Calculated properties

Within DFT-PBEsol, moissanite-6H (CSi) (started as P63mc (form 2)) is found to have a relative energy E_rel vs. the P63mc (form 1) polymorph of -0.03 meV per atom.
Within DFT-PBE, 4H-SZn (started as P63mc (form 2)) (remark: doubtful: the k-mesh, or the interpolation on it, may be too coarse) is found to have a relative energy E_rel vs. the P63mc (form 1) polymorph of 0.53 meV per atom.